Simulation summary

PBEsol predicts that randomly distributed substitutional Cu on Al sites in copper dialuminide [I4/mcm, no. 140] (c = 2.9/100 per lattice site, or 4% relative to Al sites only) has a ρ_calc of 4.66 g/cm^3 and a (V − V_perfect)/V_perfect at equal number of lattice sites (uncertainty ≥ 0.5 pp) of -1.1 %.
r2SCAN+rVV10 predicts that wurtzite Ga₀.₇₅Sc₀.₂₅N with 4.17% La on the cation sublattice (zero stress, one Ga₃₄Sc₁₂La₂N₄₈ special quasirandom structure (SQS)) has a mass density ρ of 5.414 g/cm^3, an effective polar phonon wavenumber perpendicular to c of 517 cm-1 and an effective polar phonon frequency for E ∥ c of 447 cm-1.
r2SCAN+rVV10 predicts that tetragonal (P42/nmc) ZrO2 with Al on 18.8% of the cation sites and compensating vacancies on 4.69% of the O sites (stress-free, one quasi-random Zr26Al6O61 cell) (remark: the tetragonal cell is distorted, and is tetragonal only on average) has a mass density ρ of 5.556 g/cm^3 and an effective polar optical phonon frequency of 291 cm-1.
r2SCAN+rVV10 predicts that polar orthorhombic (Pca21) ZrO2 with Ca on 3.12% of the cation sites, compensating vacancies on 1.56% of the O sites and uncompensated vacancies on 1.56% of the O sites (stress-free, one quasi-random Zr31CaO62 cell) has a mass density ρ of 5.895 g/cm^3 and an effective polar optical phonon frequency of 301 cm-1.
rev-vdW-DF2 gives solid Mo(C10H16Si)(CO)3 (C10H16Si has SMILES Cc1ccc([Si](C)(C)C)cc1) (molecular crystal, space group P21/c, Z = 4 in the primitive cell, hypothetical structure based on the Cr analogue) a ρ_calc of 1.597 g/cm^3 and a unique-axis lattice constant of 17.717 angstrom.
r2SCAN+rVV10 gives tetragonal (P42/nmc) Hf0.5Zr0.5O2 with Nb on 12.5% of the cation sites and N on 6.25% of the anion sites (stress-free, one quasi-random Hf14Zr14Nb4O60N4 cell) a mass density ρ of 8.013 g/cm^3 and an effective polar optical phonon frequency of 189 cm-1.
r2SCAN+rVV10 gives HfO₂ in the monoclinic P21/c phase with cation-site fractions of 12.5% Al and 6.25% Si and a compensating O-site vacancy fraction of 3.12% (zero stress, one Hf₂₆Al₄Si₂O₆₂ special quasirandom structure (SQS)) a mass density ρ of 8.989 g/cm^3 and an effective polar optical phonon frequency of 343 cm-1.
r2SCAN+rVV10 predicts that wurtzite Zn0.67Mg0.33O with Ce on 4.17% of the cation sites and compensating vacancies on 4.17% of the cation sites (stress-free, one quasi-random Zn28Mg16Ce2O48 cell) has a mass density ρ of 4.776 g/cm^3, an effective polar phonon wavenumber perpendicular to c of 411 cm-1 and an effective polar phonon frequency for E ∥ c of 318 cm-1.
rev-vdW-DF2 gives solid Mo(C5H4tBu)2(Se2) (crystalline molecular solid, P21/c symmetry, primitive-cell Z = 4) a ρ_calc of 1.822 g/cm^3 and a unique-axis lattice constant of 13.981 angstrom.
r2SCAN+rVV10 gives Pca2₁ Hf₀.₅Zr₀.₅O₂ with 3.12% Y on cation sites and 1.56% H on anion sites (zero stress, one Zr₁₆Hf₁₅YO₆₃H special quasirandom structure (SQS)) a mass density ρ of 8.074 g/cm^3 and an effective polar optical phonon frequency of 311 cm-1.
PBEsol on rescaled r2SCAN cells predicts that Ta₅₀C₂₅N₂₅ (amorphous) (nspin = 1) (remark: not checked against measurements; a learned potential made the glass) has a material density of 13.45 g/cm^3.
PBEsol predicts that randomly located silicon vacancy defects (V_Si) in Rh₂Si [Pnma, no. 62] (c = 6.2/100 per lattice site, or 19% relative to Si sites only) (remark: the perfect host distorts too) has a ρ_calc of 10.1 g/cm^3 and a (V − V_perfect)/V_perfect at equal number of lattice sites (uncertainty ≥ 0.5 pp) of -3.4 %.
r2SCAN predicts that TiSi (amorphous) (nspin = 1) (remark: not checked against measurements; a learned potential made the glass) has a material density of 4.21 g/cm^3 and a density of states at the Fermi level of 0.58 states/(eV atom).
r2SCAN+rVV10 gives monoclinic (P21/c) HfO2 with Al on 12.5% of the cation sites and compensating vacancies on 3.12% of the O sites (stress-free, one quasi-random Hf28Al4O62 cell) a mass density ρ of 9.526 g/cm^3 and an effective polar optical phonon frequency of 343 cm-1.
rev-vdW-DF2 predicts that Re(CO)₅Br in the solid state (crystal of discrete molecules packed in Pnma, primitive cell of 4 f.u.) has a ρ_calc of 3.259 g/cm^3, a smallest of the lattice parameters a, b and c of 6.130 angstrom, a median of the three unit-cell edge lengths of 11.452 angstrom, a longest lattice parameter of 11.791 angstrom and a lowest zone-centre optical phonon wavenumber of 26 cm-1.
rev-vdW-DF2 predicts that solid Ru(C14H15)(C5Me5) (C14H15 has SMILES Cc1c2c(c(C)[c-]3cccc13)CCC2) (molecular crystal, space group P-1, 2 formula units per primitive cell) has a ρ_calc of 1.468 g/cm^3.